First-principles data

When Fd-3m HfMo2(100) on Pnma Cd2GeAs4(001) is calculated with r2SCAN+rVV10 (remark: this method failed a lab check: work of separation), the work of separation is 3.20 J/m2.
When a LiGa(111)/In(101) stack is calculated with r2SCAN+rVV10, the work of separation is 1.13 J/m2, the shortest nearest-neighbour distance across the interface is 2.76 angstrom and the contact potential difference Φ(LiGa) − Φ(In) is -0.82 eV.
When a NaH(100)/La₂O₂Te(103) stack is calculated with r2SCAN+rVV10, the work of separation is 0.51 J/m2, the shortest nearest-neighbour distance across the interface is 2.32 angstrom and the interface dipole (ID) is -0.79 eV.
When P42/mnm TiO2(110) on P63/mmc BN(0001) is calculated with r2SCAN+rVV10, the work of separation is 0.31 J/m2, the shortest nearest-neighbour distance across the interface is 2.88 angstrom and the interface dipole (ID) is 0.02 eV.
When a Ti₃Al(101̄0)/ZrSiO₄(110) stack is calculated with r2SCAN+rVV10 (remark: this method failed a lab check: work of separation), the work of separation is 2.13 J/m2.
We ran r2SCAN+rVV10 on Sn(100) on top of ScPO₄(100) (zircon structure) (remark: this method failed a lab check: a work of adhesion's change between two substrates) and found that its work of separation is 0.44 J/m2, its interfacial work of adhesion (bounded above by 2γ of the metal) is 0.44 J/m2 and its equilibrium contact angle is 105 °.
We ran r2SCAN+rVV10 on Im-3m Fe(110) on P-1 Ca2V2O7(101) (remark: this method failed a lab check: work of separation) and found that its work of separation is 1.06 J/m2.
When Re(0001) on top of Sc₂O₃(110) (bixbyite structure) is calculated with r2SCAN+rVV10 (remark: this method failed a lab check: a work of adhesion's change between two substrates), the work of separation is 1.53 J/m2, the interfacial work of adhesion (bounded above by 2γ of the metal) is 1.53 J/m2 and the equilibrium contact angle is 121 °.